When the band of the Mo-Cl stretch of Cl bonded to Mo (one mode per cell) at the reacting site after the step O-MoCl4* + H2O + H2O → O-MoCl3(OH)* + HCl + H2O (earlier: MoCl5 binds at O-H and loses Cl as HCl) on α-cristobalite SiO2(101) with 4.9 single silanols per nm² (1.6 nm² cell) is calculated with r²SCAN+rVV10 (remark: the product may have lower forms), the mean length of the stretching bonds is 2.259 Å and the Cartesian force constant between the bond's two atoms (along the bond) is 14.2 eV/Å².

When shear displacement of 1/6[11-2] across the (111) slip plane in ZnS (zinc sulfide) (F-43m) (glide-set slip next to an existing ISF, twinning path) is calculated with LDA on r²SCAN geometries (remark: not checked against measurements), the unstable stacking fault energy (relaxed only along the normal, relative to the perfect crystal) is 893 mJ/m² and the fault energy after the whole slip (relaxed only along the normal, relative to the perfect crystal) is 14.9 mJ/m².

When a two-atom system of uncharged Li and Ge in free space (energy: CM frame, scattering: classical, potential: repulsive part, state: lowest found) is calculated with scalar-relativistic MP2 (remark: not checked against measurements), the momentum-transfer cross section (at 100 eV) is 1.67 Å², the momentum-transfer cross section (at 300 eV) is 0.852 Å², the momentum-transfer cross section (at 1000 eV) is 0.335 Å² and the momentum-transfer cross section (at 3000 eV) is 0.127 Å².

We ran r²SCAN+rVV10 on Si(OEt)4 adsorbed on β-Si3N4(0001) with 6.0 NH2 and 6.0 NH per nm² (0.67 intact molecules per nm²) and found that its deformation energy of the surface is 0.02 eV, its deformation energy of the adsorbate is 0.05 eV, its interaction energy of the deformed adsorbate and surface is -0.90 eV and its nonlocal dispersion term of the adsorption energy is -0.51 eV.

We ran r²SCAN+rVV10 on rescaled rev-vdW-DF2 geometries on one Ru-for-Si substitution 2.5 Å deep in tetragonal MoSi<sub>2</sub>(112) with Si termination (remark: the same calculation in rev-vdW-DF2 missed its lab check on pure metals) and found that its substitution energy (Ru taken from solid Ru, Si returned to solid Si) is 2.22 eV and its segregation energy (from the like site 4.4 Å deep, negative if this site is favored) is -0.50 eV.

We ran harmonic transition-state theory on RPBE//rev-vdW-DF2 on AlHBr<sub>2</sub>(ads) → AlBr<sub>2</sub>(ads) + H(ads) on Al-terminated Al<sub>3</sub>Ti(110) and found that its log10 of the forward rate constant in s⁻¹ (200 °C) is 9.8, its log10 of the forward rate constant in s⁻¹ (300 °C) is 10.4, its log10 of the forward rate constant in s⁻¹ (400 °C) is 10.9, its log10 of the backward rate constant in s⁻¹ (300 °C, per site at unit coverages) is 10.7 and its log10 of the reaction probability per collision from the gas (300 °C) is 0.0.

We ran transition-state theory on rev-vdW-DF2//r²SCAN+rVV10 on the reaction [C4H10O3P]H* + Hf(NMe2)4 → [C4H10O3P]Hf(NMe2)3* + HNMe2 (Hf(NMe2)4 = tetrakis(dimethylamido)hafnium) at a full inhibitor layer of butylphosphonic acid (bound by BuPO3H2 + OH* → PC4H10O3* + H2O; 4.5 per nm²), less one molecule per cell, on hydroxylated m-ZrO<sub>2</sub>(-111) with 4.5 bridging OH/nm² (surface cell area 1.33 nm², p = 10 Pa) (remark: not checked against measurements; a chelated product may be lower; from a constrained structure, not a true saddle; the reference layer relaxed to a lower form; the top may be a constrained point on the way into the layer; with estimated vibrations) and found that its log10 of the reverse rate constant in s⁻¹ (250 °C) is 3.6.

We ran r²SCAN + Boltzmann transport with a constant mean free path on LaRhSi3 (I4mm) (r2SCAN structure) (remark: this method missed its lab check; the bands' parts of the mean Hall coefficient nearly cancel, so unequal scattering could change even its sign) and found that its ordinary weak-field Hall coefficient at 295 K (negative if electron-like) (field along a) is 0.467 ×10⁻¹⁰ m³/C, its ordinary weak-field Hall coefficient at 295 K (negative if electron-like) (field along c) is 2.19 ×10⁻¹⁰ m³/C and its ordinary weak-field Hall coefficient at 295 K (negative if electron-like) (averaged over directions) is 1.04 ×10⁻¹⁰ m³/C.

We ran ωB97X-D3(BJ) on gaseous TaEtCl4⁻ (doublet, anion of: tetrachloro(ethyl)tantalum) and found that its zero-point energy is 1.884 eV.

We ran ωB97X-D3(BJ) on gaseous Si(OMe)2(OEt) (name: ethoxodimethoxosilicon) and found that its Si-O distance (center to ligand) is 1.643 Å, its smallest O-Si-O angle is 108 degrees and its largest O-Si-O angle is 109 degrees.

We ran r²SCAN+rVV10 on the reaction Al-O + NH3 → Al-NH2 + H-O of one molecule with one Al-O bond in vitreous Zr<sub>2</sub>Al<sub>2</sub>O<sub>7</sub> (at one 1.83 Å bond picked for a low transition state, with the attacked Al bonded to 5 O, and the leaving O to 2 Al and 1 Zr at angles of 111° and 127° to the bond, in the product) (remark: a learned potential made the glass; other bonds change too; the attacked bond doesn't fully break) and found that its Bader charge of the attacked Al is 2.51 e, its Bader charge of the leaving O is -1.47 e, its Bader charge of the molecule's N is -1.58 e and its Bader charge of the transferred H is 0.63 e.

We ran r²SCAN+rVV10 on the etch step *Al + *NH2 + HCl(g) + H2O(g) → *Al-Cl + H2O(g) + NH3(g) (HCl turning NH2 into NH3, with H2O as the proton's relay) on AlN(0001) with a mixed termination of 75% Al–NH<sub>2</sub> and 25% Al–NH<sub>3</sub> (A = 1.00 nm² per surface cell) (remark: not checked against measurements; the polar slab has an unscreened field) and found that its co-adsorption energy of both molecules before reaction (negative if bound) is -0.92 eV, its reaction energy (from the separated reactants to the separated products) is -1.10 eV, its reaction energy (from the separated reactants to the adsorbed products, before desorption) is -1.80 eV and its desorption energy of both gaseous products is 0.70 eV.

When an O atom (bonded to 2 In, 1 Ga and 1 Zn at 1.87 to 2.50 Å) in amorphous InGaZnO4 of low density (5.53 g/cm³) (defect-free, quenched sample 6) is calculated with r²SCAN with semicore states (remark: such values missed their lab check; a learned potential made the glass), the quadrupole coupling C_Q of ¹⁷O is -2.84 MHz.

When the gas-phase dissociative ionization e⁻ + AlH(iBu) → Al(iBu)⁺ + H + 2 e⁻ is calculated with B2GP-PLYP-D3(BJ)//ωB97X-D3(BJ) (remark: not checked against measurements), the thermochemical threshold energy at 0 K is 9.13 eV.

We ran transition-state theory on rev-vdW-DF2//r²SCAN+rVV10 on the reaction Ru(tmm)(CO)3 → Ru(tmm)(CO)2* + CO* (Ru(tmm)(CO)3 = tricarbonyl(trimethylenemethane)ruthenium) at a full inhibitor layer of trimethylamine (bound by NMe3 → C3H8N* + ½ H2; 3.2 per nm²) on clean Ru(0001) (surface cell area 1.57 nm², p = 10 Pa) (remark: not checked against measurements; from a constrained structure, not a true saddle; other bonds change too; the inhibitors move aside, over an unknown barrier; the top may be a constrained point on the way into the layer; with estimated vibrations) and found that its log10 of the rate constant of the reaction from the adsorbed state in s⁻¹ (250 °C) is -1.0.

We ran r²SCAN on vanadium substituting for Hf in monoclinic hafnium oxide (P2<sub>1</sub>/c) (M<sub>tot</sub> = 1 μ_B at q = +2, M<sub>tot</sub> = 0 μ_B at q = +1) (remark: the same atoms are lower as another defect; one charge would lose its carrier to a band; the host itself traps this carrier about as well; this method missed its lab check) and found that its transition level above valence band (+2/+1) is -0.29 eV and its transition level below conduction band (+2/+1) is 4.88 eV.

We ran ωB97M-V//ωB97X-D3(BJ) on the gas-phase dissociation TaCl4(SMe)⁺ → TaCl3(SMe) + Cl⁺ (remark: not checked against measurements) and found that its dissociation energy at 0 K is 7.76 eV.

We ran ωB97X-D3(BJ) on the gas-phase reaction Mo(MeCp)(CO)(NO) + Si(NH2)4 → MoH(NHSi(NH2)3)(MeCp)(CO)(NO) (second reactant: a molecular model of an amino group; surface modeled: silicon nitride) and found that its Hirshfeld charge on the Mo in the product is 0.49 e.

We ran RPBE on a 3-atom Ir cluster on bare WC(0001), ending in W (lowest form found, unreacted with the surface) (remark: the same calculation in r2SCAN+rVV10 missed its lab check) and found that its binding energy per atom against isolated adatoms (positive if bound) is 0.14 eV, its energy to detach one atom as an isolated adatom is 0.49 eV, its energy per atom relative to the bulk metal is -0.21 eV and its binding energy per atom against free atoms (positive if bound) is 6.73 eV.

When a two-atom system of uncharged Be and V in free space (spin-polarized (unrestricted), lowest state found) is calculated with scalar-relativistic LDA (remark: unlike r2SCAN's), the net number of unpaired spins (0.25 Å apart) is 3, the net number of unpaired spins (1.3 Å apart) is 1, the net number of unpaired spins (1.4 Å apart) is 1 and the net number of unpaired spins (1.5 Å apart) is 3.

When a Ga atom (bonded to 4 O at 1.81 to 1.89 Å) in a-InGaZnO (In:Ga:Zn = 3:2:1) (sample 1, generated by quenching, no defect introduced) is calculated with HSE06 on r²SCAN geometries (remark: such values missed their lab check; a learned potential made the glass), the quadrupole coupling C_Q of ⁷¹Ga is -14.9 MHz.

We ran harmonic transition-state theory on rev-vdW-DF2 on the elementary step Si(CH<sub>3</sub>)(OH)* + * → CH<sub>3</sub>* + SiOH* on W(110) (remark: this method missed its lab check on barriers) and found that its log10 of the forward rate constant in s⁻¹ (200 °C) is 7.1, its log10 of the forward rate constant in s⁻¹ (300 °C) is 8.2, its log10 of the forward rate constant in s⁻¹ (400 °C) is 8.9 and its log10 of the backward rate constant in s⁻¹ (300 °C, per site at unit coverages) is 2.6.

When dissociative ionization of gaseous ReI<sub>2</sub> into ReI + I⁺ + 2 e⁻ by electron impact is calculated with PBE0-D3(BJ)//ωB97X-D3(BJ) (remark: not checked against measurements; includes a large, rough spin-orbit shift; a ground state's spin is unsure), the thermochemical threshold energy at 0 K is 13.84 eV.

We ran LDA on r²SCAN geometries on slip along [100] on the (010) plane of NbP (niobium phosphide) (I4<sub>1</sub>md) (cut between adjacent atomic planes with a spacing of 1.67 Å) (remark: not checked against measurements) and found that its unstable stacking fault energy (also relaxed sideways) is 2350 mJ/m².